Relaxed structures from a DFT study of the reaction Zn(C2H5)2(g) → ZnC2H5* + C2H5* (dissociative adsorption; ZnC2H5 goes to the As atom and C2H5 to the Ga atom) at two bonded surface atoms (bare Ga and bare As) on clean GaAs(110)

They can include metastable forms and reference structures, such as a clean host or a free molecule. Learned potentials proposed many of the starting structures, and made any amorphous part.

A slab (As30C4Ga30H22Zn), relaxed in r2SCAN+rVV10 with the first 24 atoms held:
87
Lattice="11.9806 0 0 0 11.2954 0 0 0 27.5" pbc="T T F"
H 0 0.529 6.033
H 3.994 0.529 6.033
H 7.987 0.529 6.033
H 1.997 3.73 6
H 5.99 3.73 6
H 9.984 3.73 6
H 0 6.176 6.033
H 3.994 6.176 6.033
H 7.987 6.176 6.033
H 1.997 9.378 6
H 5.99 9.378 6
H 9.984 9.378 6
As 0 1.412 7.282
As 3.994 1.412 7.282
As 7.987 1.412 7.282
Ga 1.997 2.824 7.282
Ga 5.99 2.824 7.282
Ga 9.984 2.824 7.282
As 0 7.06 7.282
As 3.994 7.06 7.282
As 7.987 7.06 7.282
Ga 1.997 8.472 7.282
Ga 5.99 8.472 7.282
Ga 9.984 8.472 7.282
Ga 0 5.573 9.242
Ga 3.992 5.575 9.245
Ga 7.989 5.575 9.245
Ga 0 11.22 9.241
Ga 3.997 11.219 9.239
Ga 7.983 11.219 9.239
As 1.996 4.16 9.292
As 5.99 4.164 9.29
As 9.984 4.16 9.292
As 1.997 9.811 9.293
As 5.99 9.804 9.294
As 9.983 9.811 9.293
As 0.001 1.31 11.271
As 3.996 1.314 11.264
As 7.984 1.314 11.264
Ga 1.997 2.733 11.258
Ga 5.99 2.742 11.257
Ga 9.984 2.732 11.257
As 0 6.966 11.264
As 3.99 6.968 11.267
As 7.99 6.968 11.267
Ga 1.995 8.389 11.262
Ga 5.989 8.383 11.264
Ga 9.985 8.389 11.262
As 2.002 4.181 13.242
As 5.989 4.215 13.226
As 9.979 4.18 13.241
Ga 0 5.592 13.324
Ga 3.988 5.625 13.348
Ga 7.992 5.622 13.345
As 2.001 9.812 13.268
As 5.989 9.784 13.259
As 9.981 9.81 13.269
Ga -0.001 11.228 13.332
Ga 4.01 11.219 13.311
Ga 7.97 11.214 13.307
Ga 1.973 2.364 14.816
Ga 5.984 2.418 14.804
Ga 10.008 2.365 14.815
Ga 2.005 7.973 14.837
Ga 9.979 7.97 14.838
Ga 5.995 8.108 15.029
As 3.996 1.183 15.433
As 7.979 1.188 15.423
As -0.001 1.148 15.495
As 0.002 6.785 15.485
As 3.992 6.785 15.508
As 7.993 6.778 15.505
H 6.92 9.643 16.402
H 5.093 9.668 16.421
H 5.465 3.497 16.982
C 6.014 9.719 17.021
H 7.194 3.422 17.372
Zn 6.042 0.365 17.476
C 6.191 3.343 17.798
H 5.993 7.716 17.951
C 6.013 8.777 18.222
C 5.969 2.017 18.52
H 6.058 4.209 18.455
H 6.903 8.931 18.836
H 5.145 8.96 18.857
H 4.989 2.019 19.008
H 6.708 1.917 19.323

A slab (As30C4Ga30H22Zn), relaxed in r2SCAN+rVV10 with the first 24 atoms held:
87
Lattice="11.9806 0 0 0 11.2954 0 0 0 27.5" pbc="T T F"
H 0 0.529 6.033
H 3.994 0.529 6.033
H 7.987 0.529 6.033
H 1.997 3.73 6
H 5.99 3.73 6
H 9.984 3.73 6
H 0 6.176 6.033
H 3.994 6.176 6.033
H 7.987 6.176 6.033
H 1.997 9.378 6
H 5.99 9.378 6
H 9.984 9.378 6
As 0 1.412 7.282
As 3.994 1.412 7.282
As 7.987 1.412 7.282
Ga 1.997 2.824 7.282
Ga 5.99 2.824 7.282
Ga 9.984 2.824 7.282
As 0 7.06 7.282
As 3.994 7.06 7.282
As 7.987 7.06 7.282
Ga 1.997 8.472 7.282
Ga 5.99 8.472 7.282
Ga 9.984 8.472 7.282
Ga 0.001 5.575 9.244
Ga 3.991 5.576 9.245
Ga 7.989 5.575 9.245
Ga 0.001 11.219 9.241
Ga 3.997 11.218 9.239
Ga 7.983 11.218 9.238
As 1.996 4.16 9.292
As 5.99 4.165 9.288
As 9.985 4.16 9.292
As 1.997 9.81 9.293
As 5.99 9.803 9.294
As 9.984 9.81 9.293
As 0 1.309 11.27
As 3.995 1.314 11.263
As 7.985 1.315 11.262
Ga 1.996 2.732 11.257
Ga 5.99 2.74 11.252
Ga 9.985 2.732 11.255
As 0.001 6.967 11.267
As 3.991 6.968 11.267
As 7.99 6.969 11.266
Ga 1.997 8.39 11.263
Ga 5.99 8.386 11.267
Ga 9.985 8.39 11.264
As 2.001 4.176 13.241
As 5.991 4.21 13.224
As 9.98 4.177 13.24
Ga 0.001 5.591 13.325
Ga 3.988 5.618 13.342
Ga 7.994 5.62 13.34
As 2.001 9.814 13.27
As 5.989 9.789 13.261
As 9.979 9.814 13.27
Ga 0 11.23 13.335
Ga 4.008 11.224 13.314
Ga 7.97 11.224 13.312
Ga 1.976 2.362 14.818
Ga 5.994 2.4 14.787
Ga 10.01 2.363 14.817
Ga 2.003 7.971 14.835
Ga 9.977 7.971 14.835
Ga 5.99 8.101 15.02
As 4.003 1.191 15.444
As 7.983 1.191 15.441
As 0.002 1.148 15.499
As 0 6.785 15.484
As 3.989 6.778 15.498
As 7.991 6.779 15.497
H 6.872 9.631 16.396
H 5.046 9.603 16.462
C 5.979 9.671 17.039
Zn 5.992 0.303 17.521
H 5.89 2.81 17.748
H 6.026 7.654 17.937
C 6.038 8.711 18.225
C 6.058 2.002 18.472
H 8.232 2.2 18.549
H 6.947 8.871 18.807
H 5.19 8.867 18.894
H 5.207 2.047 19.16
C 7.37 2.24 19.221
H 7.389 3.218 19.71
H 7.535 1.488 19.996

A slab (As30C4Ga30H22Zn), relaxed in r2SCAN+rVV10 with the first 24 atoms held:
87
Lattice="11.9806 0 0 0 11.2954 0 0 0 27.5" pbc="T T F"
H 0 0.529 6.033
H 3.994 0.529 6.033
H 7.987 0.529 6.033
H 1.997 3.73 6
H 5.99 3.73 6
H 9.984 3.73 6
H 0 6.176 6.033
H 3.994 6.176 6.033
H 7.987 6.176 6.033
H 1.997 9.378 6
H 5.99 9.378 6
H 9.984 9.378 6
As 0 1.412 7.282
As 3.994 1.412 7.282
As 7.987 1.412 7.282
Ga 1.997 2.824 7.282
Ga 5.99 2.824 7.282
Ga 9.984 2.824 7.282
As 0 7.06 7.282
As 3.994 7.06 7.282
As 7.987 7.06 7.282
Ga 1.997 8.472 7.282
Ga 5.99 8.472 7.282
Ga 9.984 8.472 7.282
Ga 3.996 5.576 9.245
Ga 7.987 5.575 9.243
Ga 11.978 5.576 9.245
Ga 0.004 11.218 9.24
Ga 3.99 11.218 9.238
Ga 7.987 11.219 9.241
As 1.997 4.165 9.288
As 5.991 4.16 9.292
As 9.983 4.16 9.292
As 1.997 9.803 9.294
As 5.99 9.81 9.293
As 9.984 9.81 9.293
As 0.002 1.314 11.265
As 3.991 1.315 11.262
As 7.987 1.308 11.271
Ga 1.996 2.74 11.252
Ga 5.992 2.731 11.256
Ga 9.983 2.731 11.257
As 3.997 6.969 11.267
As 7.988 6.967 11.267
As 11.978 6.968 11.267
Ga 1.997 8.385 11.267
Ga 5.991 8.39 11.264
Ga 9.984 8.391 11.265
As 1.997 4.211 13.223
As 5.987 4.176 13.24
As 9.988 4.176 13.242
Ga 4.001 5.618 13.341
Ga 7.988 5.59 13.326
Ga 11.974 5.618 13.342
As 1.996 9.786 13.263
As 5.985 9.813 13.271
As 9.989 9.814 13.272
Ga 0.017 11.224 13.318
Ga 3.975 11.221 13.31
Ga 7.987 11.23 13.336
Ga 1.997 2.4 14.785
Ga 6.016 2.362 14.817
Ga 9.962 2.362 14.82
Ga 5.983 7.97 14.836
Ga 9.991 7.97 14.836
Ga 1.996 8.1 15.026
As 0.01 1.192 15.448
As 3.987 1.192 15.438
As 7.988 1.148 15.5
As 3.998 6.775 15.499
As 7.987 6.785 15.485
As 11.976 6.776 15.499
H 2.888 9.618 16.395
H 1.06 9.626 16.45
C 1.991 9.667 17.032
Zn 2.037 0.295 17.528
H 1.877 2.796 17.806
H 1.968 7.646 17.923
C 2.023 8.7 18.214
C 2.113 1.98 18.502
H 4.281 2.241 18.455
H 2.942 8.825 18.791
H 1.187 8.887 18.89
H 1.305 1.985 19.242
C 3.46 2.241 19.178
H 3.482 3.207 19.69
H 3.692 1.475 19.922
